{"compound": "α'-Sr2SiO4", "space_group": "Pnma", "method": "DFT (r2SCAN)", "total magnetic moment per atom [μB/atom]": 0.0}